DFT results

[DFT (PBE)] Li4AgCl5 in Immm: density = 2.831 g/cm³, mean distance to the nearest neighbour = 2.562 Å, lattice constant a = 3.699 Å, lattice constant b = 5.277 Å, lattice constant c = 18.81 Å, mean distance from the Li site to its 6 nearest neighbours = 2.613 Å
[DFT (PBE)] Mn2CuZn in P4/mmm (remark: not the ground state): density of states within about 0.2 eV of the Fermi level = 0.929 states/eV per atom, mean Fermi velocity = 2.668 10⁵ m/s, spin polarisation near the Fermi level = -60.30 %, largest spin moment on one atom = 3.218 μB
[DFT (LDA)] Zr5C3Si2 in R-3m, at 12 GPa: change in volume = -5.774 %
[DFT (PBEsol)] TaCuAl10 in R-3, under uniaxial strain of +1% in the [0001] direction: mean transverse strain = -0.368 %